Sm(0001) [P6_3/mmc]/NdTe(100) [Fm-3m] by r2SCAN+rVV10 → work of separation 1.54 J/m², shortest distance across 3.23 Å, contact potential 0.375 eV
film of Mg2GeO4(111) [Fd-3m] on TiP2S6(100) [Fdd2] by r2SCAN+rVV10 with HSE06 band edges → valence offset (film less substrate) -2.14 eV, conduction offset (film less substrate) 0.788 eV
Pd3Te2(110) [Cmcm]/Cs2HgO2(101) [I4/mmm] by r2SCAN+rVV10 (remark: this method failed a lab check: work of separation) → work of separation 0.535 J/m²
SmRh(100) [Pm-3m]/TaN(100) [Fm-3m] by r2SCAN+rVV10 → work of separation 2.97 J/m², shortest distance across 2.12 Å, contact potential 0.980 eV
Fm-3m Th(110) on Fm-3m Cu(110), fit 2 by r2SCAN+rVV10 → work of separation 3.02 J/m², shortest distance across 2.86 Å, contact potential -1.38 eV
InAs0.4375Sb0.5625/In0.6875Ga0.3125Sb on In0.6875Ga0.3125Sb(001) by HSE06 + spin-orbit coupling (remark: a layer has next to no gap) → electron barrier from the first layer into the second 0.323 eV, hole barrier from the first layer into the second -0.163 eV, calculated first layer's gap -0.0634 eV, calculated second layer's gap 0.0965 eV
LaGa2(10-11) [P6/mmm] contact on AgScO2(0001) [R-3m] by r2SCAN+rVV10 with HSE06 band edges (remark: this method failed a lab check: a barrier's change between two metals on one substrate) → electron barrier 0.277 eV, hole barrier 3.24 eV
Ir2Si(001) [Pnma]/TiN(100) [Fm-3m] by r2SCAN+rVV10 → work of separation 2.34 J/m², shortest distance across 1.95 Å, contact potential 2.37 eV